* Ga2O3 (amorphous), O atom (neighbours Ga at 1.83 Å (which has 4 O), Ga at 1.86 Å (4 O), Ga at 1.92 Å (5 O)), defect-free, melt-quenched sample 5: r2SCAN ΔSCF (remark: not checked against measurements; a learned potential made the glass) O 1s XPS binding energy shift vs. the mean over O atoms in the defect-free film 0.30 eV
* wurtzite BeO (space group P63mc), C on Be's site, charge -2, C relaxed off the site, like an interstitial beside a vacancy, no free-carrier scattering, averaged over directions: HSE06 (partly with r2SCAN force constants) + T-matrix and Boltzmann transport (remark: the same calculation in r2SCAN missed its lab check on dopants that give free carriers; the defect's scattering is probably a little low) concentration of defects at which the phonon thermal conductivity at room temperature falls by 10% 3.9e+18 cm⁻³, concentration of defects at which the phonon thermal conductivity at room temperature falls by 50% 4.3e+19 cm⁻³
* amorphous Al2O3 capacitor with TaN(001) electrodes, model's only Al atom bonded to three O and one Ta in the amorphous Al2O3 in a stack: PBEsol on r2SCAN geometries (remark: atoms' shifts narrowly missed their lab check; one small model of the interface; the stack has a lower, rebuilt form; the shift's zero is unsure by a few tenths of an eV; the frozen core made Al's shifts 12% off in test molecules) initial-state Al 2p binding-energy shift (relative to the mean line 3 to 5.5 Å from the metal in the amorphous Al2O3) -0.49 eV
* surface of amorphous HfO2, initially bare, where 0.8 O per nm² are each replaced by 2 Cl, recoil ejection of Hf from the surface, kick along the outward normal to Hf, 5 Hf-O and 1 Hf-Cl bonds to the surface, 1.50 Å below the highest atom, 1.19 nm² cell at 0 K: PBEsol on r2SCAN geometries (remark: not checked against measurements; a learned potential made the glass) energy to remove a neutral Hf atom to infinity without relaxation 24.18 eV
* the aqueous cleavage of the Si-O bond of SiF3-OSi(OH)3 (a cluster model of SiO2) by water, 6 further explicit waters, in pure water, associative path: ωB97M-V/C-PCM//B3LYP-D4 (remark: this method missed its lab check) relative Gibbs energy of the pre-reactive complex (25 °C, separated reactants as zero) 10.2 kJ mol⁻¹, G(TS1) − G(separated reactants) for Si–O formation at 25 °C 18.6 kJ mol⁻¹, Gibbs free energy of the first intermediate (adduct) relative to the separated reactants at 25 °C -0.1 kJ mol⁻¹, G_rel of intermediate 2 (adduct, 25 °C, reference: reactants at infinite separation) 1.5 kJ mol⁻¹, ΔG(separated reactants → H-transfer TS3) at 25 °C 28.9 kJ mol⁻¹, ΔG(separated reactants → adduct IM3) at 25 °C 22.2 kJ mol⁻¹
* I-doped SnO2 (P42/mnm, 2.08% of O sites substituted, 1.1×10²¹ cm⁻³), neutral dopant array, unrelaxed cell (undoped r2SCAN lattice), site symmetry m, SOC off: LAK on r2SCAN geometries (remark: the same calculation in HSE06 missed its lab check; another form is close in energy, and other methods may prefer it) optical effective mass along the c axis (undoped host, rigid bands, same electron concentration) 0.358 m_e, in-plane (⊥ c) electron optical mass for the rigid-band host at equal carrier concentration 0.439 m_e
* Co(0001) (clean surface), C atom (bonded to H, C and N; one of 2 alike) of intact adsorbed 1,3-dimethylimidazol-2-ylidene, surface coverage 1.19 nm⁻²: RPBE ΔSCF on r2SCAN+rVV10 geometries (remark: not checked against measurements; the hole is probably overscreened in this small cell; a charge-transfer final state, so the main line may lie higher) core-level C 1s binding-energy shift (relative to C bonded to H, C and N in gaseous IMe, after adding the adsorbate-free surface's work function) -0.15 eV
* amorphous oxide of Ga and Zn in the atomic ratio 1:5, Zn atom (bonded to 4 O; 3.87 Å from the defect) at an O vacancy (charge +2; the missing O was bonded to 1 Ga and 3 Zn; nearest metals Ga at 2.0 Å, Zn at 2.1 Å, Zn at 2.6 Å, Zn at 2.7 Å and Ga at 3.2 Å): HSE06 on r2SCAN geometries (remark: such values missed their lab check; a learned potential made the glass) ⁶⁷Zn quadrupolar coupling constant C_Q 27.0 MHz
* HfO2:(Ba,Ta) in the polar Pca2₁ phase, on 3.12% and 6.25% of cation sites respectively, cell relaxed to zero stress, single Hf29Ta2BaO64 SQS, all units switched together via the tetragonal structure: r2SCAN+rVV10 transition-state cell volume normalized per cation site 33.62 Å³, calculated band gap (at the transition state) 4.3 eV
* amorphous In-Ga oxide (In:Ga = 1:2), O atom (bonded to 2 In and 1 Ga; 3.36 Å from the defect) at an O vacancy (charge +2; the missing O was bonded to 2 Ga; nearest metals Ga at 2.2 Å, Ga at 2.7 Å, Ga at 2.9 Å, In at 3.4 Å and In at 3.5 Å): r2SCAN meta-GGA (remark: not checked against measurements; a learned potential made the glass; without the cell's charged background, about 0.2 eV higher per unit of positive charge; with the core hole its sign may differ) O 1s XPS binding energy shift (initial-state approximation) referenced to the mean of all O sites in the defect-free film 0.12 eV, change in the atom's initial-state O 1s binding energy on introducing the defect 0.09 eV
* cubic AlAs (space group F-43m), knocked-on arsenic atom, coordination 4 Al, 144-atom box, 0 K, recoil angle ≈3° to [100] and 52° to a PKA-to-neighbor bond vector, impact parameter b = 1.9 Å for Al 4.3 Å ahead: r2SCAN molecular dynamics highest kinetic energy reached by any atom except the primary knock-on atom after a recoil of 6.91 eV 0.6 eV, highest kinetic energy reached by any atom except the primary knock-on atom after a recoil of 8.29 eV 0.8 eV, highest kinetic energy reached by any atom except the primary knock-on atom after a recoil of 9.95 eV 1.0 eV, highest kinetic energy reached by any atom except the primary knock-on atom after a recoil of 11.9 eV 1.0 eV, highest kinetic energy reached by any atom except the primary knock-on atom after a recoil of 13.1 eV 0.7 eV, highest kinetic energy reached by any atom except the primary knock-on atom after a recoil of 14.3 eV 0.8 eV
* GaAs, substitutional copper impurity at the gallium site next to hydrogen in an interstitial position, μ_tot(q = 0) = 1 μB, μ_tot(q = -1) = 0 μB: DD-r2SCAN (remark: such values missed their lab check) vertical luminescence energy for conduction-band electron capture, initial defect charge 0 1.01 eV, E_abs for electron photoemission to the conduction band from q = -1 (vertical) 1.16 eV, vertical emission energy for radiative capture of a hole by the defect in charge state -1 0.19 eV, vertical absorption energy for exciting a valence band electron to the defect at charge 0 0.33 eV
* amorphous TiSi2O6, reaction Si-O + NH3 → Si-NH2 + H-O of one molecule with one Si-O bond, at one 1.61 Å bond picked as typical, with the attacked Si bonded to 4 O, and the leaving O to 2 Si at an angle of 134° to the bond: r2SCAN on r2SCAN+rVV10 geometries (remark: the same calculation in r2SCAN+rVV10 missed its lab check on reaction energies; a learned potential made the glass; other bonds change too; the search is unsure in glasses with a metal; the attacked bond doesn't fully break; counted from a lower form of the glass) reaction energy ΔE referenced to the isolated molecule and the bare glass, negative if favorable 1.15 eV
* (100) face of TiN with no adsorbed species, one impact of a neutral 25 eV Ar atom, normal incidence (polar angle 0°), impact parameter 0.1 Å to the highest atom (N), 0.10 Å to top N and 0.10 Å to Ti 2.2 Å below the top, slab temperature 0 K, depths below the host's topmost atom, negative above: r2SCAN molecular dynamics (remark: one trajectory, not a mean) E_kin,slab(t = 1.2 fs) 0.00 eV, E_kin,slab(t = 7.1 fs) 0.00 eV, E_kin,slab(t = 13.1 fs) 0.03 eV, E_kin,slab(t = 19.4 fs) 1.06 eV, E_kin,slab(t = 23.9 fs) 4.50 eV, E_kin,slab(t = 28.5 fs) 5.59 eV
* zinc-blende GaP (space group F-43m), Ta on Ga's site, charge 0, spin 1, about Td symmetry, nucleus: P with 3 Ga at 2.37 Å and 1 Ta at 2.42 Å, 2.42 Å from the atom with the most spin, mean of 4 alike: r2SCAN on HSE06 geometries (remark: the isotropic part lacks core polarization) A_iso(³¹P) -47.1 MHz, axial hyperfine parameter b of phosphorus-31 (with A∥ = a + 2b) -1.29 MHz
* otherwise clean InP(111)A-2×2, reaction H* + H* → H2(g) (recombinative desorption) at two bonded surface atoms (In-H and P-H), 1.80 nm² cell: transition-state theory on rev-vdW-DF2//r2SCAN+rVV10 (remark: r2SCAN+rVV10 missed its lab check on barriers; a higher saddle may lie on the way) log10[k(400 °C)/s⁻¹] 2.8, log10[k(550 °C)/s⁻¹] 4.7, log10[k(700 °C)/s⁻¹] 6.0
* wurtzite CdSe, substitutional calcium impurity at the cadmium site, Δμi = 0 for all elements, relative to the elemental phases: rev-vdW-DF2 with HSE06 band edges (remark: not checked against measurements) formation energy ΔEf with the Fermi level at the center of the bandgap -2.20 eV, stable charge state q at midgap EF 0.00 e
* the reaction MoO(acac)* → Mo(acac)* + O* on Mo(110), acac: acetylacetonate: harmonic transition-state theory on RPBE//rev-vdW-DF2 base-10 logarithm of the forward reaction rate constant in s⁻¹ at 200 °C 4.0, base-10 logarithm of the forward reaction rate constant in s⁻¹ at 300 °C 5.6, base-10 logarithm of the forward reaction rate constant in s⁻¹ at 400 °C 6.7, log10 of the reverse rate constant in s⁻¹ at 300 °C, per site at unit coverages 6.6
* F-adsorbed W(100) (θ = 1.3 F/nm², initially adsorbate-free surface), reaction HF(g) → F(surface) + 1/2 H2(g), 0.80 nm² supercell: rev-vdW-DF2//r2SCAN+rVV10 (remark: r2SCAN+rVV10 missed its lab check; r2SCAN+rVV10's magnetism here may be an artefact) mean reaction energy between zero coverage and this coverage -1.73 eV
* SiH4* dissociation to SiH3* + H* on the (111) face of Si-terminated NiSi2 carrying 5.2 CH2CHCH2 per nm², supercell area of 1.15 nm²: rev-vdW-DF2 (remark: the layer has a lower arrangement that the search missed; the surface itself rearranges; the search may have missed a lower arrangement of the layer) r(Si···H) of the scissile bond in the transition structure 1.71 Å, imaginary frequency of the transition state (magnitude, rigid slab) 606 1/cm, net charge on the adsorbate at the saddle point (Bader partitioning) -0.14 e, zero-point vibrational energy correction to the forward reaction barrier -0.05 eV
* (001)-oriented rock-salt MgO/ZnO superlattice, repeated bilayers of 1 and 1 cation planes, free of stress, P4/mmm symmetry, pseudocubic axes chosen so that a ≤ b: PBEsol on r2SCAN+rVV10 geometries (remark: not checked against measurements) mean Z*aa(O) -2.18 e, average O Born charge Z* parallel to b -2.18 e, site-averaged BEC of O along c -2.19 e
* gaseous BH(NHMe)2, name: bis(methylamino)borane: binary-encounter-Bethe (BEB) theory on G0W0 levels//ωB97X-D3(BJ) (remark: not checked against measurements) total electron-impact ionization cross section at 10 eV 0.191 Å², total electron-impact ionization cross section at 12 eV 0.649 Å², total electron-impact ionization cross section at 15 eV 1.83 Å², total electron-impact ionization cross section at 20 eV 4.79 Å², total electron-impact ionization cross section at 30 eV 9.18 Å², total electron-impact ionization cross section at 50 eV 12.8 Å²
* amorphous oxide of In and Ga in the atomic ratio 2:1, O atom (bonded to 3 In at 2.08 to 2.18 Å), defect-free, melt-quenched sample 7: HSE06 on r2SCAN geometries (remark: such values missed their lab check; a learned potential made the glass) electric quadrupole coupling constant C_Q of the O-17 nucleus 2.56 MHz
* AlN (space group F-43m), in shear on (111) along [1-10], other stresses relaxed: r2SCAN meta-GGA strain energy at 21% shear strain 111.7 meV/atom, strain energy at 24.5% shear strain 144.9 meV/atom, strain energy at 28% shear strain 179.9 meV/atom, strain energy at 30.2% shear strain 202.5 meV/atom, strain energy at 31.5% shear strain 215.6 meV/atom, strain energy at 33.2% shear strain 232.9 meV/atom